Simulation summary

According to DD-PBE0, oxygen vacancy (V_O) in low-density amorphous InGaZnO4 (ρ = 4.75 g/cm³) (simulation cell of 168 atoms, sample ID 7, Fermi level at the conduction band bottom, energies vs. ½O2) (remark: a learned potential made the glass; not checked against measurements) has a formation energy at the most stable site (charge +2) of 4.30 eV and a formation energy at the most stable site (charge 0) of 2.69 eV.